DFT results

RPBE ΔSCF on r2SCAN+rVV10 geometries run on clean Co(0001) surface, surface Co atom (bonded to 9 Co, and to Cl of the adsorbate; 0.1 Å above the adsorbate-free surface's top heavy atom; one of 3 alike) beside adsorbed atomic Cl, coverage 1.19 per nm² (remark: about the mean of a spin-split line) finished: core-level Co 2p3/2 binding-energy shift (relative to the substrate's own line) = -0.20 eV